Calculated properties

Within harmonic transition-state theory on r2SCAN+rVV10//rev-vdW-DF2, the reaction Al(CH3)3* → Al(CH3)2* + CH3* on Al-terminated γ-TiAl(110) precovered with 8.8 Cl per nm² (cell cross-section 1.37 nm^2) (remark: the same calculation in rev-vdW-DF2 missed its lab check on clean surfaces' barriers; the layer has a lower arrangement that the search missed; the surface itself rearranges; counts from the reactant's rearranged layer; the search may have missed a lower arrangement of the layer; may include a further rebuilding of the surface; the layer is metastable; any barrier to entering the layer is left out; the slab's lower magnetic state isn't used) is found to have a log10(s<sub>r</sub>) at 300 °C, with s<sub>r</sub> the reactive sticking coefficient without blocking by the layer of -3.3.
Within r²SCAN, a complex of one oxygen vacancy and 2 hydrogen atoms near the interface of Si<sub>4</sub>O<sub>5</sub>N<sub>2</sub> on Si(001) (distance from interface 1 into the amorphous Si<sub>4</sub>O<sub>5</sub>N<sub>2</sub>: 0.6 Å) (remark: one site in one model; not checked against measurements) is found to have a defect passivation energy with chemical potentials set by H<sub>2</sub> molecules (Fermi energy at Si midgap, negative if exothermic) of -1.68 eV.
A substrate-free layer, 3.9 nm thick, parallel to the (100) plane of PtAl [P2<sub>1</sub>3] (projected on atom-centered spheres, at 300 K, transport along the better-conducting in-plane <100> axis, 32 atomic layers thick, two Al/Pt surfaces each cut 0.92 Å above the adjacent Al/Pt layer) was studied in r²SCAN, where its fraction of the ballistic conductance carried by layer 7 from the top (Al/Pt) equals 2.3 %, its fraction of the ballistic conductance carried by layer 8 from the top (Al/Pt) equals 2.3 %, its fraction of the ballistic conductance carried by layer 9 from the top (Al/Pt) equals 2.2 %, its fraction of the ballistic conductance carried by layer 10 from the top (Al/Pt) equals 2.4 %, its fraction of the ballistic conductance carried by layer 11 from the top (Al/Pt) equals 2.3 % and its fraction of the ballistic conductance carried by layer 12 from the top (Al/Pt) equals 2.4 %.
Within HSE06 on r2SCAN geometries, an O atom (bonded to 1 In, 1 Ga and 2 Zn; 3.26 Å from the defect) at an O vacancy with one H 2.6 Å away (charge -1; as H on metal; the missing O was bonded to 3 In and 1 Zn; the metals nearest to the vacant site are In at 1.8 Å, Zn at 2.3 Å, In at 2.3 Å, In at 2.6 Å and Zn at 2.8 Å) in amorphous oxide with a metal composition of In:Ga:Zn = 2:1:3 (remark: such values missed their lab check; a learned potential made the glass; it may ionize in a larger cell; metals trap two of the electrons, and in HSE06 such forms are almost never as stable as charge +1) is found to have a ¹⁷O quadrupole coupling C_Q (eQV_zz/h) of 2.92 MHz.
Within r2SCAN-D4//ωB97X-D3(BJ), the product adduct in the gas-phase ligand-exchange reaction of InH<sub>2</sub>F with BH<sub>3</sub> to give InH<sub>3</sub> and BH<sub>2</sub>F (singlet spin state) (remark: not checked against measurements) is found to have a ΔH_298 with respect to the isolated reactants of -137.7 kJ/mol.
Within G0W0@ωB97X-D3(BJ)//ωB97X-D3(BJ), gaseous B2H6 (name: diborane) is found to have an ionization energy of occupied level 1, counted from the highest, degenerate levels grouped of 12.4 eV, an ionization energy of occupied level 2, counted from the highest, degenerate levels grouped of 13.6 eV, an ionization energy of occupied level 3, counted from the highest, degenerate levels grouped of 14.1 eV, an ionization energy of occupied level 4, counted from the highest, degenerate levels grouped of 14.9 eV and an ionization energy of occupied level 5, counted from the highest, degenerate levels grouped of 16.3 eV.
Ca on Al's site next to Ti on Al's site in wurtzite AlN [P63mc] (charge -1, spin 1/2, about Cs symmetry, nucleus: N with 2 Al at 1.84 Å, 1 Ti at 1.90 Å and 1 Ca at 2.26 Å, 1.9 Å from the atom with the most spin) was studied in HSE, where its l = 1 component of the spin population in the atom's PAW sphere equals -0.013 electrons.
Ia-3 In<sub>2</sub>O<sub>3</sub> containing 1.9×10²¹ I atoms/cm³ in place of 4.17% of the O atoms (periodic dopants in charge state q = 0, undoped lattice parameters from r2SCAN, w/o SOC) was studied in r²SCAN (remark: the same calculation in HSE06 missed its lab check), where its absorption-edge blueshift of the pristine host in the rigid-band approximation (RBA) at equivalent electron doping equals 1.716 eV, its m*<sub>e</sub>,opt of the undoped host in the RBA at matched carrier density equals 0.463 mₑ and its unscreened plasma frequency ħω_p (rigid-band model of the undoped host, same electron density) equals 2.38 eV.
a slab model of the tetragonal ZrO<sub>2</sub> (101) surface (P42/nmc, free-standing, 6 cation layers) (Miller indices referred to a 3.6 × 3.6 × 5.2 Å cell, clean surfaces, 1 Zn substituting for Zr and 1 O vacancy per 45 Å² cell, dopants in the central layers) was studied in one-shot HSE06 on r2SCAN+rVV10 orbitals and geometries (remark: not checked against measurements; the doped film is only metastable; the k-mesh can miss a band edge), where its depth of the valence band maximum below the higher of the two surface vacuum levels equals 7.90 eV, its ionization potential (IP) at the face with the lower vacuum level equals 7.61 eV, its EA (higher-vacuum-level surface) equals 2.46 eV, its electron affinity (EA) on the lower-vacuum-level side equals 2.17 eV and its computed VBM–CBM gap (counting any surface states) equals 5.44 eV.
Within harmonic transition-state theory on RPBE//rev-vdW-DF2, the loss of one H atom from adsorbed Mo(CH<sub>2</sub>CHCHCH<sub>2</sub>)<sub>3</sub> to the Mo(110) surface, leaving Mo(CH<sub>2</sub>CHCHCH<sub>2</sub>)<sub>2</sub>(CH<sub>2</sub>CHCHCH)* and H*, at a NH precoverage of 9.1 per nm² (cell cross-section 1.75 nm^2) (remark: the layer has a lower arrangement that the search missed; the barrier may be too low, as DFT didn't follow the whole path; any barrier to entering the layer is left out; may be too fast, as any rise to the separated fragments isn't counted) is found to have a log10(s<sub>r</sub>) at 300 °C, with s<sub>r</sub> the reactive sticking coefficient without blocking by the layer of -19.7.
Within LAK on r2SCAN geometries, an In atom (bonded to 5 O at 2.02 to 2.18 Å) in amorphous In-Ga-Zn oxide (In:Ga:Zn = 10:1:1) (defect-free, quenched sample 5) (remark: such values missed their lab check, which had only other elements; a learned potential made the glass) is found to have a ¹¹⁵In NMR quadrupolar coupling parameter C_Q of -154 MHz.
the reaction SiH2Cl2* → SiHCl2* + H* on Ni-terminated δ-Ni2Si(100) (axes b < a < c) precovered with 5.7 Cl per nm² (1.05 nm² cell) was studied in harmonic transition-state theory on r2SCAN+rVV10//rev-vdW-DF2 (remark: the same calculation in rev-vdW-DF2 missed its lab check on clean surfaces' barriers), where its log10(s<sub>r</sub>) at 300 °C, with s<sub>r</sub> the reactive sticking coefficient without blocking by the layer equals 0.0.
A C–Hf defect pair (CSi–HfSi) in β-trisilicon tetranitride [P6<sub>3</sub>/m] (charge -1, spin 1/2, about Cs symmetry, nucleus: Hf with 5 N at 2.01 to 2.30 Å, part of the defect, 2.97 Å from the atom with the most spin) was studied in PBEsol on HSE06 geometries, where its local spin population from Voronoi analysis equals 0.039 electrons.
An Al–Zr defect pair (AlHf–ZrHf) in monoclinic hafnium(IV) oxide (charge 0, spin 1/2, about C1 symmetry, nucleus: O with 1 Al at 2.12 Å and 2 Hf at 2.29 Å, with the most spin) was studied in HSE (remark: a lower, rearranged state exists), where its ¹⁷O principal hyperfine coupling constant (smallest in magnitude) equals 78.0 MHz, its oxygen-17 hyperfine interaction tensor eigenvalue with the middle absolute value equals 78.9 MHz, its largest-magnitude principal value of the ¹⁷O hyperfine tensor equals -306 MHz and its core-polarization contribution to the ¹⁷O isotropic hyperfine coupling constant equals 109 MHz.
Within TASK, the Si_C defect near the SiO<sub>2</sub>/4H-SiC interface, polar-face model 3 (0.5 Å inside 4H-SiC from interface 2, where its C face (000-1) meets SiO<sub>2</sub>, site bonded to 4 Si) (remark: one site in one model; shallow levels aren't counted; includes a wider rearrangement of the stack) is found to have a stable charge state in the p-type limit (E<sub>F</sub> at the top of the 4H-SiC valence band) of 1 e and a q at E<sub>F</sub> = E<sub>CBM</sub> (4H-SiC) of 0.00 e.
Within r²SCAN, Y migration by the vacancy mechanism in Ta2N [P-31m] (on Ta's site, paired with a vacancy of Ta) (remark: this method missed its lab check) is found to have a Q at fixed vacancy concentration of 3.60 eV.
The reaction ScBr2* + F* + HBr(g) → ScBr3* + HF(g) at a top Sc atom (originally bonded to 6 F) on ScF<sub>3</sub>(100) (6-fold coordinated site) (1.62 nm^2 surface supercell) was studied in ωB97M-V//r2SCAN+rVV10 (remark: not checked against measurements; a state may be metastable), where its energy of reaction for ligand uptake equals 0.67 eV.
Within LAK on r2SCAN geometries, an O atom (bonded to 3 In and 1 Zn at 2.03 to 2.24 Å) in indium zinc oxide (amorphous, 1 In per 2 Zn) (quenched structure 3, no defects) (remark: such values missed their lab check; a learned potential made the glass) is found to have a ¹⁷O quadrupole coupling C_Q (eQV_zz/h) of -2.40 MHz.
An Al–Al defect pair (AlY–AlY) in C-type yttrium sesquioxide (charge +1, spin 1/2, on the Y site with 6 O at a mean 2.28 Å and the Y site with 6 O at a mean 2.28 Å, about C1 symmetry, nucleus: Y with 6 O at 2.21 to 2.50 Å, 2.5 Å from the atom with the most spin, mean of 2 alike) was studied in r2SCAN on HSE06 geometries (remark: a lower, rearranged state exists), where its local spin population from Voronoi analysis equals -0.005 electrons.
A Si atom (bonded to 3 N at 1.71 to 1.79 Å and 1 Se at 2.27 Å; bonded to the added Se; 2.1 Å into the amorphous Si3N4 from the interface at the metal face (0001) of Al0.25Ga0.75N) at an N dangling bond (backed by two Si and one Al) with Se in place of the N (charge 0; 1.4 Å into the amorphous Si3N4 from the interface at the metal face (0001) of Al0.25Ga0.75N) in a stack of Si3N4 on the polar faces of Al0.25Ga0.75N was studied in HSE06 ΔSCF (remark: atoms' shifts narrowly missed their lab check; one small model of the interface; the frozen core made Si's shifts 12% too large in test molecules), where its defect-induced shift in the Si 2p binding energy of the same atom equals -0.36 eV.
Within rev-vdW-DF2, the reaction Ni(cyclo[CCHCHCHCH])* → Ni* + cyclo[CCHCHCHCH]* on Ni/Si-terminated NiSi(010) (axes b < a < c) (remark: this method missed its lab check; the saddle has no imaginary mode on a rigid slab) is found to have an intrinsic activation energy of the surface step, from the adsorbed reactant of 0.45 eV.
An O atom (bonded to 4 Ga at 1.86 to 2.18 Å) in gallium zinc oxide (amorphous, 5 Ga per 1 Zn) (quenched structure 4, no defects) was studied in LAK on r2SCAN geometries (remark: such values missed their lab check; a learned potential made the glass), where its ¹⁷O quadrupole coupling C_Q (eQV_zz/h) equals 3.11 MHz.
Within optB88-vdW on rev-vdW-DF2 geometries, an ordered monolayer of the sulfonic acid C18H38O3S (R-SO3H → RSO3* + H*, R = octadecyl, H* on a surface anion) on unpassivated (10-10) face of wurtzite ZnO (remark: not checked against measurements; a small difference, which magnifies errors) is found to have an incremental reaction energy per added molecule (2.39 → 2.98 nm⁻², negative if exothermic) of -4.9 eV and an incremental reaction energy per added molecule (2.98 → 3.98 nm⁻², negative if exothermic) of -4.6 eV.
Ni substituting for Ru at the coincidence interface of RuAl(110) with N-terminated TiN(111) (substituting for Ru 0.8 Å from the interface plane, one solute atom per 1.64 nm², matched at 13:21 surface cells, rotated by 11.3°, TiN strained by 1.7% and -1.2%) was studied in r²SCAN (remark: not checked against measurements; an idealized interface, with no sites tried inside the TiN), where its energy of the segregated solute minus that of the solute on a substitutional site in bulk RuAl equals -0.15 eV.